DFT results

PBEsol ΔSCF on r2SCAN+rVV10 geometries run on amorphous HfO2 surface with OH at an areal density of 6.7 nm⁻², surface Hf atom (bonded to 6 O, and to O of the adsorbate; 3.0 Å below the adsorbate-free surface's top heavy atom) beside intact adsorbed SO2, coverage 0.84 per nm² (remark: its lab check passed, but had no case like this; one small patch, and a learned potential made the glass; less sure for a transition metal in a compound) finished: Hf 4f7/2 core-level shift with respect to the substrate line = 0.37 eV